r2SCAN+rVV10 predicts that Bi₂Sn₂S₅ in P3̄m1, No. 164 has an average net Bader charge per Bi atom of 1.30 e, an average net Bader charge per Sn atom of 1.08 e and an average net Bader charge per S atom of -0.95 e.
DFT (r2SCAN) predicts that MgHfPt₄Zn₂ in P4/mmm, No. 123 has an average net Bader charge per Mg atom of 1.64 e, an average net Bader charge per Hf atom of 1.92 e, an average net Bader charge per Pt atom of -1.15 e and an average net Bader charge per Zn atom of 0.53 e.
DFT (r2SCAN) predicts that Cs3LaTe2O9 in P63/mmc has an average net Bader charge per Cs atom of 0.86 e, an average net Bader charge per La atom of 2.25 e, an average net Bader charge per Te atom of 3.32 e and an average net Bader charge per O atom of -1.27 e.
DFT (r2SCAN) predicts that Mg₃In₅ in I4/mmm, No. 139 has an average net Bader charge per Mg atom of 1.41 e and an average net Bader charge per In atom of -0.85 e.